formula & space group & system & method & remark & E_form [eV] \\
\hline
orthorhombic ScPtAl & Pnma & Al_i^0 defect, 24-atom simulation cell, with respect to the elemental phases & DFT (PBEsol) & - & 1.85 \\
monoclinic MgCdHgS3 & Cm & V_Hg^0 defect (site 2 of 2), 24-atom simulation cell, with respect to the elemental phases & HSE06 hybrid DFT & doubtful: it includes the strain energy of another functional's geometry & 3.86 \\
Ge4SeTe3 & Cm & neutral Se vacancy, 32-atom cell, from the pure elements & DFT (PBEsol) & doubtful & 2.35 \\
orthorhombic Cd2Zn3S3Se2 & Imm2 & V_Cd^0 defect (next to 4 S), 30-atom simulation cell, with respect to the elemental phases & PBEsol+D3 & doubtful: it includes the strain energy of another functional's geometry & 4.20 \\
orthorhombic potassium silver carbonate (KAgCO3) & Pcca & V_C^0 defect, 24-atom simulation cell, with respect to the elemental phases & r2SCAN meta-GGA & - & 7.90 \\
trigonal Ge3Si3N8 & P3 & V_Ge^0 defect (site 1 of 2), 28-atom simulation cell, with respect to the elemental phases & SevenNet-0+D3(BJ) (machine-learned potential) & - & 8.75 \\
triclinic KSb2Se4 & P-1 & Se_Sb^0 defect (3-fold site), 28-atom simulation cell, with respect to the elemental phases & DFT (PBEsol) & doubtful & 1.37 \\
trigonal Be2Zn4SSe5 & P3m1 & S_Se^0 defect (site 5 of 5), 48-atom simulation cell, with respect to the elemental phases & PET-MAD-S 1.6 (machine-learned potential) & - & -0.21 \\
monoclinic Ta5W2VC8 & Cm & v_C^0 defect (next to 2 Ta, 2 V and 2 W), 48-atom simulation cell, with respect to the elemental phases & r2SCAN+D3(BJ)-ATM & doubtful: it includes the strain energy of another functional's geometry & 0.09 \\
tetragonal CaPdIn5 & P4/mmm & N_i^0 defect, 28-atom simulation cell, with respect to the elemental phases & r2SCAN meta-GGA & doubtful & 0.60 \\
Ge3Si4C3 & Cm & neutral Si vacancy (next to 3 Ge and 1 Si), 30-atom cell, from the pure elements & SevenNet-l3i5 (machine-learned potential) & - & 0.23 \\
Pd4CuIn & C2/m & neutral Cu-on-Pd antisite (next to 2 Cu, 3 In and 7 Pd), 36-atom cell, from the pure elements & PET-MAD-S 1.6 (machine-learned potential) & - & 0.31 \\